At the DFT-r2SCAN level, S_C-B_C in diamond (C) (lowest-energy configuration for each charge state) shows a lowest principal elastic dipole moment at charge 0 (positive sign: defect expands the lattice) of 21.1 eV, an intermediate principal elastic dipole component, charge 0 (sign convention: positive = expansive) of 27.5 eV and a P1 in the 0 charge state (elastic dipole principal values ordered P1 ≥ P2 ≥ P3, positive for dilatation of the crystal) of 32.9 eV.